{"compound": "HfZrO4", "space_group": "Pc", "system": "Ga on Hf's site next to Sc on Hf's site, polar orthorhombic phase, Hf and Zr in alternate (001) planes, charge -1, spin 1/2, about C1 symmetry, nucleus: O with 1 Sc at 2.05 Å, 1 Zr at 2.11 Å and 1 Hf at 2.17 Å, 2.69 Å from the atom with the most spin", "method": "DD-PBE0 on HSE06 geometries", "remark": "this charge is never the stable one", "isotropic ¹⁷O hyperfine constant A_iso [MHz]": -12.3, "¹⁷O anisotropic hfi parameter (A∥ − a)/2 [MHz]": -11.6, "nuclear quadrupole coupling constant of ¹⁷O [MHz]": 1.58, "Voronoi atomic spin population ρ [electrons]": 0.067}
{"compound": "the reaction Mo(PhMe)2(g) + chd(g) → Mo(s) + cyclo[CH2CH2CH2CH2CHCH](g) + 7/3 C6H6(g)", "system": "chd: 1,3-cyclohexadiene", "method": "RPBE//rev-vdW-DF2", "remark": "this method missed its lab check, putting depositions too far uphill", "ΔE_rxn (electronic) [eV]": -2.12, "free energy change of the reaction at 200 °C, 1 bar of each gas [eV]": -2.97, "free energy change of the reaction at 300 °C, 1 bar of each gas [eV]": -3.14, "free energy change of the reaction at 400 °C, 1 bar of each gas [eV]": -3.31}
{"compound": "V_O near the interface of SiO2 on Si0.75Ge0.25(001), Si0.75Ge0.25 lattice-matched in plane to Si", "system": "4.2 Å into the amorphous SiO2 from interface 1, at a site bonded to 2 Si", "method": "hybrid DFT (HSE06)", "remark": "one site in one model; shallow levels aren't counted", "stable charge state q for E_F anywhere in the Si0.75Ge0.25 band gap [e]": 0.00}
{"compound": "orthorhombic Hf0.5Zr0.5O2 between W(001) electrodes", "system": "added N atom (bonded to 1 W at 1.90 Å and 2 Zr at 2.11 Å; 1.8 Å into the orthorhombic Hf0.5Zr0.5O2 from the electrode's outer plane that the polarization points away from) at N on O's site (1.8 Å into the orthorhombic Hf0.5Zr0.5O2 from the electrode's outer plane that the polarization points away from) in a stack", "method": "DFT (r2SCAN)", "remark": "one small model of the interface", "ground-state QTAIM charge of N [e]": -1.54, "electron gain on the core-hole atom in bands within about 1 eV of the Fermi level": 0.00}
{"compound": "fluorine-terminated m-HfO2(-111) with a F surface density of 18.3 nm⁻²", "system": "ligand transfer F* + CF3COOH → CF3COO* + HF, which hands CF3COO to a top Hf atom (originally bonded to 5 F and 3 O), 1.31 nm² cell", "method": "r²SCAN+rVV10", "remark": "the ligand ends on another atom; the starting site has a lower form; the surface is metastable, as it has a lower form", "product O-Hf separation across the intended bond [Å]": 4.13}
{"compound": "wurtzite GaN", "system": "beryllium at the gallium position paired with zinc at the gallium position, net spin 0 μB at charge 0 and 1 μB at charge -1", "method": "DD-r²SCAN", "remark": "one charge is never the lowest (negative U); one vibration describes it poorly; such values missed their lab check", "effective vibrational quantum ħΩ at charge 0 along the generalized coordinate Q between charge states 0 and -1 [meV]": 52, "S (q = -1, from the q = 0 geometry)": 66, "effective vibrational quantum ħΩ at charge -1 along the generalized coordinate Q between charge states 0 and -1 [meV]": 54}
{"compound": "Ir/o-Hf0.5Zr0.5O2/Ir stack in short circuit ((001)-oriented Pca2_1 film, (110)-oriented metal)", "system": "8 cation planes thick, ordered alloy, fcc Ir strained to fit the film, abrupt single-domain model, polarization counted from cubic fluorite", "method": "PBEsol on r²SCAN+rVV10 geometries", "remark": "not checked against measurements", "out-of-plane electric field E_z inside the film (negative if antiparallel to P) [MV/cm]": 2.0}
{"compound": "vacuum-separated ZrO2 (110) slab containing 8 cation planes and constructed from the non-centrosymmetric orthorhombic structure (space group Pca2_1)", "system": "polar axis c, with 1 × (3 O replaced by 2 N) on each face per 37 Å² cell", "method": "HSE06 on r²SCAN+rVV10 geometries", "remark": "not checked against measurements", "shift in bulk-based ionization potential from the bare-slab value (averaged over both surfaces) [eV]": -0.61}
{"compound": "VC", "space_group": "Fm-3m, #225", "system": "boron in an interstitial position, most stable site, B next to 4 C and 4 V", "method": "DFT (r2SCAN)", "remark": "run without spin, though r2SCAN would give the crystal moments; rough, from a coarse k-mesh", "defect relaxation volume [Å3]": 7.0}
{"compound": "zinc-blende GaAs", "system": "cobalt in an interstitial position, charge +1, spin 1, about Td symmetry, nucleus: As with 4 Ga at 2.45 to 2.46 Å, 6.34 Å from the atom with the most spin, mean of 24 alike", "method": "DD-PBE0 on HSE06 geometries", "remark": "the isotropic part lacks core polarization", "isotropic hyperfine coupling to arsenic-75 [MHz]": 1.73, "b(⁷⁵As) (anisotropic hf term, A∥ = a + 2b) [MHz]": 0.38}
{"compound": "reaction chd* → cyclo[CH2CHCHCHCHCH]* + H* on Rh(111) precovered with 1.9 acac per nm²", "system": "1.57 nm² cell, acac: acetylacetonate, chd: 1,3-cyclohexadiene", "method": "harmonic transition-state theory on optB88-vdW//rev-vdW-DF2", "remark": "the same calculation in rev-vdW-DF2 missed its lab check on clean surfaces' barriers; any barrier to entering the layer is left out; may be too fast, as any rise to the separated fragments isn't counted", "log10 of the reactive sticking coefficient at 300 °C, neglecting site blocking by the layer": 0.0}
{"compound": "B-Ta2O5", "space_group": "C2/c, #15", "system": "tin at the tantalum position", "method": "r²SCAN with HSE06 band edges", "remark": "the carriers may be the host's own; a charge may not be stable; the host's gap is unsure; the carriers probably lie mostly on the host's atoms; set by a bond between the host's own atoms, which hardly bind the guest; this method missed its lab check", "trap level E_t − E_v (0/+) [eV]": 0.29, "trap depth E_c − E_t (0/+) [eV]": 4.45}
{"compound": "clean iridium (111) surface", "system": "ordered monolayer of the sulfonic acid C8H18O3S (R-SO3H → RSO3* + ½ H2, R = octyl), 4.49 molecules per nm², 2 per cell", "method": "r²SCAN+rVV10 on rev-vdW-DF2 geometries", "remark": "not checked against measurements; a thicker slab probably binds a little more strongly", "monolayer formation energy per molecule from the uncoated substrate and the vapor (negative values favorable) [eV]": -1.79}
{"compound": "amorphous oxide of In and Ga in the atomic ratio 1:2", "system": "In atom (bonded to 5 O; to 6 O without the defect; 2.06 Å from the defect) at an O vacancy (charge +2; the missing O was bonded to 1 In and 2 Ga; nearest metals Ga at 1.8 Å, In at 2.1 Å, Ga at 2.6 Å, Ga at 3.2 Å and In at 3.3 Å)", "method": "LAK on r²SCAN geometries", "remark": "such values missed their lab check, which had only other elements; a learned potential made the glass; includes a lasting rearrangement of the glass", "¹¹⁵In NQCC (C_Q) [MHz]": -264}
{"compound": "alpha-Al2O3", "space_group": "R-3c", "system": "Zn on Al's site next to interstitial H, charge +2, spin 1, about C1 symmetry, nucleus: Al with 6 O at 1.83 to 2.02 Å, 2.0 Å from the atom with the most spin", "method": "r²SCAN on HSE06 geometries", "quadrupole coupling constant C_Q(²⁷Al) [MHz]": 5.35, "Voronoi atomic spin population ρ [electrons]": -0.011}
{"compound": "Al3Sc", "space_group": "Pm-3m, #221", "system": "Os solute, rich limits set by the pure elements or spontaneous vacancies, ignoring other compounds", "method": "optB86b-vdW on r²SCAN geometries", "remark": "the same calculation in r2SCAN missed its lab check", "equilibrium activation energy for diffusion by the Al vacancy mechanism, relative to its most stable site (Al-rich limit) [eV]": 3.65, "equilibrium activation energy Q for diffusion via Al vacancies in the Sc-rich limit, measured from its lowest-energy site [eV]": 3.01}